First-principles data

Formula  Space group  System  Theory  Remark  Result
Ru1 Ta1 V1 W1  P4mm  -3% uniaxial strain parallel to [110]  rev-vdW-DF2  -  cell volume per atom 15.0 Å³ per atom
ZnSiSb2  Pna21  -  r²SCAN  doubtful  direction-averaged optical dielectric constant 13.40; orientationally averaged refractive index in the long-wavelength limit 3.660
ordered V5In0.5Ga0.5  C2/m  biaxial ε_∥ = -2%, (100) plane  r²SCAN  -  longest Ga bond length in the first coordination shell 3.035 Å; out-of-plane strain ε_⊥ for the (100) orientation 1.848 %
Ba4 Bi4 Cd1 Mg1  Cm  -  SevenNet-l3i5 (machine-learned potential)  -  B_0 20 GPa